First-principles data

## PdNiGeSi in Pmc21, Cu substituting for Ni, 1 in 8
r²SCAN results
remark: doubtful: it includes the strain energy of another functional's geometry
ΔE_sub: 1.1 eV

## trigonal Ge3Si in P3m1, substitutional boron impurity at the silicon site (site 1 of 2), 1 out of 8
SevenNet-l3i5 (machine-learned potential) results
ΔE_sub: 1.2 eV